spinel nickel germanate, Cl atom occupying an O lattice site (Cl$_\text{O}$), on 1 of 32 sublattice sites / r²SCAN+rVV10 / total spin moment per cell: 31 Bohr magnetons / maximum spin magnetic moment on a single atom: 1.678 Bohr magnetons
fluorite calcium fluoride, Bi atom occupying a Ca lattice site (Bi$_\text{Ca}$), on 1 of 16 sublattice sites / LDA / total spin moment per cell: 1 Bohr magnetons / maximum spin magnetic moment on a single atom: 0.312 Bohr magnetons
AlKS$_{2}$ (C2), neutral K interstitial (K$_\text{i}$), supercell of 32 atoms / B1WC (remark: doubtful) / total spin moment per cell: 1 Bohr magnetons
ordered LiCl$_{0.5}$Br$_{0.5}$ (P$\bar{4}$m2), S atom occupying a Br lattice site (S$_\text{Br}$), on 1 of 8 sublattice sites / SCAN / total spin moment per cell: 1 Bohr magnetons / maximum spin magnetic moment on a single atom: 0.495 Bohr magnetons
ordered CuAlS$_{0.5}$Se$_{1.5}$ (C2), Sb atom occupying a Se lattice site (Sb$_\text{Se}$) (site 2 of 2), on 1 of 18 sublattice sites / r2SCAN / total spin moment per cell: 1 Bohr magnetons / maximum spin magnetic moment on a single atom: 0.176 Bohr magnetons
Al$_{2}$As$_{4}$Sr$_{3}$ (C2/c), Pb atom occupying an Al lattice site (Pb$_\text{Al}$), on 1 of 8 sublattice sites / PBEsol (remark: doubtful) / total spin moment per cell: 0.423 Bohr magnetons / maximum spin magnetic moment on a single atom: 0.042 Bohr magnetons
alpha-NiMoO4 (C2/m), Co substituting for Mo (site 2 of 2), 1 in 4 / vdW-DF-cx (remark: doubtful: the moment doesn't fit the electron count, so bands are partly filled on this k-mesh) / total spin moment per cell: 9.388 Bohr magnetons / maximum spin magnetic moment on a single atom: 1.708 Bohr magnetons
MnNiPd$_{6}$ (P4/mmm), Cu atom occupying a Ni lattice site (Cu$_\text{Ni}$), on 1 of 4 sublattice sites / BLYP (remark: doubtful) / total spin moment per cell: 22.67 Bohr magnetons
CaMoO$_{6}$Sr$_{2}$ (P2$_{1}$/c), Ta atom occupying a Mo lattice site (Ta$_\text{Mo}$), on 1 of 4 sublattice sites / OFR2 / total spin moment per cell: 1.001 Bohr magnetons / maximum spin magnetic moment on a single atom: 0.157 Bohr magnetons
Ba2ZnS3 (Pnma), neutral Zn vacancy, 48-atom cell / AM05 (remark: doubtful: the moment doesn't fit the electron count, so bands are partly filled on this k-mesh) / total spin moment per cell: 1.895 Bohr magnetons / maximum spin magnetic moment on a single atom: 0.481 Bohr magnetons
F$_{7}$KSc$_{2}$ (Cmmm), Ti atom occupying a Sc lattice site (Ti$_\text{Sc}$), 25% Ti substitution / r2SCAN / total spin moment per cell: 1 Bohr magnetons / maximum spin magnetic moment on a single atom: 0.907 Bohr magnetons
FeGa$_{3}$ (iron trigallide) (P4$_{2}$/mnm), Pt atom occupying a Ga lattice site (Pt$_\text{Ga}$) (3-fold site), 4.17% Pt substitution / r2SCAN (remark: doubtful) / total spin moment per cell: 5 Bohr magnetons / maximum spin magnetic moment on a single atom: 1.789 Bohr magnetons